compound, space group, method, result
TiZrPtS6, "P3m1, trigonal", r²SCAN+D3(BJ), conduction-band effective mass 0.92 m0
α-oxygen (O), -, rVV10, minimum optical phonon frequency ω_min at the Γ point (imaginary modes negative) 21.09 cm-1